First-principles data

w-aluminum nitride, complex of Al-site Sc and a N vacancy, charge 0, spin 1/2, about Cs symmetry, nucleus: Al with 3 N at 1.89 to 1.92 Å, 2.99 Å from the atom with the most spin, mean of 2 alike
functional: r²SCAN on HSE06 geometries
∫(ρ↑ − ρ↓) dV over the atom's Voronoi cell: 0.163 electrons

4H-silicon carbide (space group P6_3mc), Si-site Os, 4H polytype, charge +2, spin 1, on the quasi-cubic site of Si, about C3v symmetry, nucleus: Si with 4 C at 1.87 to 1.94 Å, 3.16 Å from the atom with the most spin, mean of 9 alike
functional: HSE
∫(ρ↑ − ρ↓) dV over the atom's Voronoi cell: 0.026 electrons
local s-channel spin population (PAW-sphere projection): 0.004 electrons
local p-channel spin population (PAW-sphere projection): 0.015 electrons
d-projected spin magnetization within the atom's PAW sphere: 0.002 electrons

diamond cubic Si (space group Fd-3m), Au on Si's site next to Te on Si's site, charge +1, spin 1, about C3v symmetry, nucleus: Si with 4 Si at 2.32 to 2.36 Å, 3.69 Å from the atom with the most spin, mean of 3 alike
functional: PBEsol on HSE06 geometries
remark: the ground state is unsure
∫(ρ↑ − ρ↓) dV over the atom's Voronoi cell: 0.012 electrons

HZO (HfZrO4) (space group Pc), complex of Zr-site Al and Hf-site Ga, polar orthorhombic phase, Hf and Zr in alternate (001) planes, charge -1, spin 1/2, about C1 symmetry, nucleus: Hf with 7 O at 2.02 to 2.27 Å, 3.23 Å from the atom with the most spin
functional: r²SCAN on HSE06 geometries
remark: this charge is never the stable one
∫(ρ↑ − ρ↓) dV over the atom's Voronoi cell: -0.002 electrons

polar orthorhombic hafnia (space group Pca2_1), complex of O-site F and Hf-site Sc, charge -1, spin 1/2, on the O site with 3 Hf at a mean 2.10 Å, about C1 symmetry, nucleus: Hf with 7 O at 2.04 to 2.26 Å, 5.93 Å from the atom with the most spin
functional: DD-PBE0 on HSE06 geometries
remark: this charge is never the stable one; the electron may be partly the host's own
∫(ρ↑ − ρ↓) dV over the atom's Voronoi cell: 0.004 electrons

diamond-cubic germanium (space group Fd-3m), complex of substitutional N and an O interstitial, at the measured lattice, charge 0, spin 1/2, about C1 symmetry, nucleus: Ge with 4 Ge at 2.44 to 2.45 Å, 2.45 Å from the atom with the most spin
functional: r²SCAN on HSE06 geometries
∫(ρ↑ − ρ↓) dV over the atom's Voronoi cell: 0.042 electrons

monoclinic zirconium dioxide, complex of Zr-site Ge and Zr-site Ti, charge +1, spin 1/2, about C1 symmetry, nucleus: Ti with 7 O at 1.84 to 2.44 Å, part of the defect, 2.02 Å from the atom with the most spin
functional: PBEsol on HSE06 geometries
remark: a lower, rearranged state exists
∫(ρ↑ − ρ↓) dV over the atom's Voronoi cell: -0.025 electrons

α-quartz SiO2 (space group P3221), Zr on Si's site next to Zr on Si's site, charge +1, spin 1/2, about C1 symmetry, nucleus: Zr with 4 O at 1.91 to 2.10 Å, part of the defect, 2.1 Å from the atom with the most spin
functional: PBEsol on HSE06 geometries
∫(ρ↑ − ρ↓) dV over the atom's Voronoi cell: -0.005 electrons

A-type lanthana, La-site Co, charge +3, spin 5/2, about Cs symmetry, nucleus: La with 7 O at 2.34 to 2.72 Å, 3.99 Å from the atom with the most spin, mean of 2 alike
functional: DD-PBE0 on HSE06 geometries
remark: a lower, rearranged state exists
∫(ρ↑ − ρ↓) dV over the atom's Voronoi cell: 0.005 electrons

wurtzite gallium(III) nitride, complex of Ga-site Fe and a N interstitial, charge +2, spin 2, about C1 symmetry, nucleus: Ga with 4 N at 1.94 to 1.97 Å, 3.26 Å from the atom with the most spin
functional: DD-PBE0 on HSE06 geometries
remark: may be spin-contaminated
∫(ρ↑ − ρ↓) dV over the atom's Voronoi cell: 0.011 electrons

carbon (C) (space group Fd-3m), substitutional Sb, charge 0, spin 1/2, about C3v symmetry, nucleus: C with 4 C at 1.53 to 1.57 Å, 2.97 Å from the atom with the most spin, mean of 3 alike
functional: r²SCAN on HSE06 geometries
remark: the cell is far too small for this state
∫(ρ↑ − ρ↓) dV over the atom's Voronoi cell: 0.012 electrons

h-boron nitride, complex of N-site O and B-site Si, at the measured lattice, charge -1, spin 1/2, about C1 symmetry, nucleus: Si with 2 N at 1.76 to 1.78 Å, part of the defect and with the most spin
functional: r²SCAN on HSE06 geometries
remark: this charge is never the stable one
∫(ρ↑ − ρ↓) dV over the atom's Voronoi cell: 0.485 electrons

cubic gallium(III) phosphide, antisite Ga on the P sublattice, charge +1, spin 3/2, about Td symmetry, nucleus: P with 4 Ga at 2.36 Å, 6.68 Å from the atom with the most spin, mean of 12 alike
functional: HSE
remark: the ground state is unsure
∫(ρ↑ − ρ↓) dV over the atom's Voronoi cell: 0.001 electrons

wurtzite ZnO (space group P63mc), Cu on Zn's site next to Sn on Zn's site, charge +2, spin 1/2, about C1 symmetry, nucleus: Cu with 4 O at 1.89 to 2.30 Å, part of the defect and with the most spin
functional: PBEsol on HSE06 geometries
∫(ρ↑ − ρ↓) dV over the atom's Voronoi cell: 0.554 electrons

rutile SnO2 (space group P42/mnm), Zn on Sn's site, charge -1, spin 1/2, about Cs symmetry, nucleus: Sn with 6 O at 2.00 to 2.13 Å, 2.13 Å from the atom with the most spin
functional: HSE
∫(ρ↑ − ρ↓) dV over the atom's Voronoi cell: -0.006 electrons
local s-channel spin population (PAW-sphere projection): -0.004 electrons
local p-channel spin population (PAW-sphere projection): -0.007 electrons
d-projected spin magnetization within the atom's PAW sphere: -0.002 electrons
f-electron spin density integrated over the atomic PAW sphere: 0.001 electrons

cubic gallium(III) arsenide, Ga-site Ag, charge -1, spin 1/2, about C1 symmetry, nucleus: As with 4 Ga at 2.46 to 2.47 Å, 3.96 Å from the atom with the most spin
functional: r²SCAN on HSE06 geometries
remark: sensitive to the k-mesh
∫(ρ↑ − ρ↓) dV over the atom's Voronoi cell: 0.041 electrons

cubic yttria (space group Ia-3), Y-site Si, charge 0, spin 1/2, on the Y site with 6 O at a mean 2.28 Å, about C1 symmetry, nucleus: Si with 4 O at 1.66 to 1.69 Å, part of the defect, 3.77 Å from the atom with the most spin
functional: PBEsol on HSE06 geometries
remark: this charge is never the stable one
∫(ρ↑ − ρ↓) dV over the atom's Voronoi cell: 0.006 electrons